We ran r²SCAN on trigonal Mo2Cr in P-3m1, trigonal (remark: doubtful) and found that its average v_F is 5.189 10⁵ m/s. We ran GGA-PBEsol on rhombohedral InBPSb in R3m, rhombohedral (under 1.5 GPa) and found that its volume change is -1.860 %. We ran GW (G0W0@PBE) on trigonal ScInGa2O6 in P3m1, trigonal and found that its theoretical VBM–CBM gap is 3.3 eV. We ran PET-OMat-S (machine-learned potential) on tetragonal TiCo3 in I4/mmm, tetragonal and found that its formation energy per atom is -0.2 eV/atom. When Mn2IrPd in P4/mmm is calculated with PET-OMat-S (machine-learned potential) (remark: not the ground state), the lowest ω_opt(Γ) (< 0 if imaginary) is 116.6 1/cm. When Cu2SnF6 in P-31m is calculated with SevenNet-0 (machine-learned potential) (remark: doubtful: the cell is unstable against strain in DFT), the elastic constant C11 is 64.50 GPa, the elastic constant C12 is 74.59 GPa, the elastic constant C13 is 64.93 GPa, the elastic constant C33 is 101.1 GPa and the elastic constant C44 is -17.91 GPa. When SnSi4C5 in P3m1 (-2.4% biaxial strain in the (0001) plane) is calculated with GGA-PBE, the lattice parameter a is 3.121 Å, the cell length c is 13.23 Å, the theoretical density is 4.333 g/cm3, the mean distance to the closest neighbouring atom is 1.902 Å, the minimum first-shell coordination distance d_min of Sn is 2.046 Å and the longest Sn–X distance (X = first-shell neighbor) is 2.201 Å. When calcite-type MnCO3 is calculated with GGA-PBE, the S-wave velocity of the polycrystalline material is 3.361 km/s and the Debye temperature from elastic constants is 511.2 K.